First-principles data

r2SCAN predicts that Sr3MgGeP4 (Pc, #7) has a density of 3.46 g/cm³, an energy above competing phases of 67 meV/atom and a cohesive energy of 3.73 eV/atom. r2SCAN gives La3Nb2Ge2 (P4/nmm) (remark: the magnetic order is undecided) a largest atomic moment of 0.23 μB, a magnetisation of 0.08 T, a size of the spin polarisation at Fermi level of 35 % and a lead of parallel spins over the best other order of 0.0 meV per magnetic atom. r2SCAN gives Y2Si5 (R-3m, #166) a volume of 20 Å³/atom. r²SCAN+U predicts that NaAgNi3O8 (R-3m, #166) has a volume of 13 Å³/atom. r²SCAN+D4 gives ScOBr (110) (P2_13, #198) a surface energy of 0.5 J/m2. r2SCAN gives LiSr3MoO6 (C2/c, #15) (remark: the magnetic order is undecided) a magnetic moment of 0.1 μB/atom. r2SCAN gives Nb2Fe (I41/amd) a formation energy of 0.2 eV/atom. r2SCAN predicts that SrSc2O2 (P21) (remark: the magnetic order is undecided) has a magnetic moment of 0.0 μB/atom. r²SCAN+U+rVV10 gives Cu2TiO4 (P2/m) a computed band gap of 1.0 eV. r2SCAN gives KIn3 (101) (I-4m2, #119) (remark: may be polar) a surface energy of 0.3 J/m2. r2SCAN gives Sr2Cu2O5 (Pbam, #55) a magnetic moment of 0.0 μB/atom. r2SCAN gives Li2Zn3P2H2 (R-3m, #166) a formation energy of -0.3 eV/atom. r²SCAN+rVV10 gives Ba3(BO3)Br3 (P-1, #2) a density of 4.86 g/cm³, an energy above competing phases of -2 meV/atom and a cohesive energy of 5.47 eV/atom. r2SCAN gives Y2PtO5 (P42/m) a magnetic moment of 0.0 μB/atom. r2SCAN predicts that SrV2O4Se2 (C2/m, #12) has a largest atomic moment of 0.71 μB, a magnetisation of 0.00 T and a lead of parallel spins over the best other order of -4 meV per magnetic atom. r²SCAN+U+rVV10 predicts that Mn2Sn2O5 (P-1, #2) has a density of 5.77 g/cm³ and an energy above competing phases of 36 meV/atom.